First-principles data

Calculations on CsI$_3$(001) surface in Pnma (10.1 Å thick film) with HSE06@PBE yield an ionization potential of 6.55 eV.